DFT results

| Compound | Space group | Theory | Result |
|---|---|---|---|
| Y6Sn2SbSe3 | C2/m | r2SCAN+rVV10 | average QTAIM atomic volume of Y 16.7 Å3; average QTAIM atomic volume of Sn 40.4 Å3; average QTAIM atomic volume of Sb 40.2 Å3; average QTAIM atomic volume of Se 33.9 Å3 |
| triclinic ZrTiBr$_6$ | P$\bar{1}$ | r2SCAN+U+rVV10 | average QTAIM atomic volume of Zr 12.8 Å3; average QTAIM atomic volume of Ti 11.7 Å3; average QTAIM atomic volume of Br 36.5 Å3 |